Calculated properties

Calculations on the Al-S pair (Al on Ru's site and S on Ru's site) in Ru (P63/mmc) (96-site supercell) with RPBE on rescaled r2SCAN geometries (remark: the same calculation in r2SCAN missed its lab check on indium's pairs in Cu and Ag; the interaction reaches far, so further shells and periodic images may matter) yield a binding energy E<sub>b</sub> in the most energetically favorable arrangement identified (positive values indicate attraction) of 0.297 eV.
Calculations on the Mn-Si pair (Mn on Cu's site and Si on Cu's site) in copper (Cu) (#225) (supercell of 108 sites, pair distance 4.40 Å, ideal sites 4.37 Å apart, 2 shared host neighbours) with RPBE on rescaled r2SCAN geometries (remark: the same calculation in r2SCAN missed its lab check on indium's pairs in Cu and Ag) yield a binding energy (positive for attraction) of 0.013 eV.